First-principles data

Q: What does PBEsol give for ScIn5B2N8 in P3m1 (remark: doubtful: the gap is so narrow that the bands may be inverted)?
A: The effective mass of electrons is 0.08 m₀.

Task: estimate the r2SCAN result for the barium gallium tantalum oxide Ba4GaTaO8 in Cmmm, no. 65 (remark: doubtful).
Answer: effective mass of electrons 0.54 m₀

Q: What does PBEsol give for Rb2SrSn2S4 in C2/m (-1% biaxial strain in the (001) plane)?
A: The effective mass of electrons is 0.38 m₀.

Task: estimate the rVV10 result for C3H3BrN2O3 in P2_1/m, no. 11 ((100) biaxial strain, ε_∥ = +1%, ε_⊥ = 0).
Answer: effective mass of electrons 4.16 m₀

Q: What does PBEsol give for BaGe3O4 in P-62c, no. 190?
A: The effective mass of electrons is 0.51 m₀.

Q: What does PBEsol give for hexagonal Ge2Bi2Te5 in P-3m1 (-2.4% biaxial strain in the (0001) plane)?
A: The effective mass of electrons is 0.16 m₀.

Q: What does r2SCAN+rVV10+SOC give for C10H6S2 in P-1?
A: The effective mass of electrons is 1.65 m₀.

Q: What does r2SCAN give for Be3ZnS3Te in Pm, no. 6?
A: The effective mass of electrons is 0.47 m₀.

Q: What does LAK give for C2H2Cl4 in P21/c (remark: doubtful)?
A: The effective mass of electrons is 7.22 m₀.

Task: estimate the r2SCAN result for LiNbO3-type ZnGeO3 in R3c, no. 161 (at p = 1.5 GPa).
Answer: effective mass of electrons 0.25 m₀

Task: estimate the OFR2 result for Na2YSbO4 in P2/m.
Answer: effective mass of electrons 0.44 m₀

Q: What does HSE06+D3 give for C7H6As2 in P2_1, no. 4?
A: The effective mass of electrons is 1.44 m₀.

Q: What does r2SCAN give for the potassium thallium bromide KTlBr2 in R-3m, no. 166?
A: The effective mass of electrons is 0.44 m₀.

Task: estimate the HSE03 result for fluorite CaF2 (+1.5% isotropic strain within the (110) plane).
Answer: effective mass of electrons 0.55 m₀

Q: What does PBEsol give for RaSb2O6 in P-31m, no. 162?
A: The effective mass of electrons is 0.38 m₀.

Task: estimate the r2SCAN result for PbMg2SeTe2 in Cm.
Answer: effective mass of electrons 0.63 m₀